A 2D sheet of SnS2 (two layers, parallel, S over S) was studied in DFT (LDA), where its conduction band minimum below the vacuum level equals 5.6 eV.

A 2D sheet of SnSe2 (two layers, parallel, Se over a deeper Se) was studied in HSE06@PBE, where its conduction band minimum below the vacuum level equals 5.1 eV.

Within DFT (LDA), a 2D sheet of Sb2SeTe2 (two layers, turned 180°, Te over Sb) (remark: doubtful) is found to have a conduction band minimum below the vacuum level of 4.9 eV.

A sheet of CdCl2 (two layers, parallel, Cl over Cl) was studied in HSE06@PBE, where its conduction band minimum below the vacuum level equals 3.8 eV.